Q: What does DFT-r2SCAN give for YPdRuO5 (Pbam)?
A: The calculated band gap is 0.0 eV.

Q: What does r²SCAN+U give for Nb3MoO8 (No. 8)?
A: The calculated band gap is 0.4 eV.

Q: What does DFT-PBEsol give for Ti5Cu8Ga3 (Pm-3m)?
A: The calculated band gap is 0.0 eV.

Task: estimate the r²SCAN+rVV10 result for Re(NH3)2O(OH)2·2H2O (No. 14).
Answer: calculated band gap 0.8 eV

Q: What does r²SCAN+rVV10 give for silicon disulfide (No. 227)?
A: The calculated band gap is 1.3 eV.

Task: estimate the r²SCAN+rVV10 result for MnRh3Sb4 (P21/m).
Answer: calculated band gap 0.0 eV

Q: What does DFT-PBEsol give for FeTi3N2 (P63/mmc)?
A: The calculated band gap is 0.0 eV.

Q: What does DFT-HSE06 give for FeGaN2 (No. 156)?
A: The calculated band gap is 2.7 eV.

Q: What does DFT-r2SCAN give for Ti3MoN5 (No. 10)?
A: The calculated band gap is 0.0 eV.

Q: What does r²SCAN+rVV10 give for CuSnP (No. 62)?
A: The calculated band gap is 0.0 eV.

Q: What does DFT-r2SCAN give for La2ScN3 (No. 12)?
A: The calculated band gap is 0.1 eV.

Task: estimate the DFT-HSE06 result for vanadium(V) oxide (No. 12).
Answer: calculated band gap 3.1 eV
Experiment gives V2O5 (Pmmn) a band gap of 2.1 eV.

Task: estimate the DFT-r2SCAN result for CrRuAl3 (No. 156).
Answer: calculated band gap 0.0 eV

Q: What does r²SCAN+rVV10 give for Zn2GaO3(NO3) (No. 61)?
A: The calculated band gap is 3.1 eV.

Task: estimate the DFT-r2SCAN result for Ba2MoSnAs4 (No. 14).
Answer: calculated band gap 0.0 eV

Task: estimate the DFT-HSE06 result for Cs12GaGe4NbS18 (No. 8).
Answer: calculated band gap 2.8 eV

Q: What does DFT-HSE06 give for ZrNSe (No. 11)?
A: The calculated band gap is 1.1 eV.

Q: What does DFT-r2SCAN give for SrNi2H6 (No. 191)?
A: The calculated band gap is 0.0 eV.

Q: What does HSE06+D3 give for NbSeO4 (No. 62)?
A: The calculated band gap is 3.3 eV.

Q: What does DFT-HSE06 give for NH4Mo2F13 (No. 1)?
A: The calculated band gap is 4.9 eV.

Q: What does r²SCAN+rVV10 give for Cu5GaO3S (No. 29)?
A: The calculated band gap is 0.0 eV.

Task: estimate the DFT-HSE06 result for SrErAgSi3 (Fmmm) (remark: 4f levels left out).
Answer: calculated band gap 0.0 eV

Q: What does DFT-r2SCAN give for Sr2Cu2IrO5 (No. 2)?
A: The calculated band gap is 0.0 eV.

Q: What does DFT-r2SCAN give for Li7O3 (No. 148)?
A: The calculated band gap is 2.9 eV.